DFT results

tetragonal Ga2In2BAs5 in I-4m2, tetragonal by MACE-MPA-0 (machine-learned potential) (remark: without LO-TO splitting) → ω_max(Γ) 378 1/cm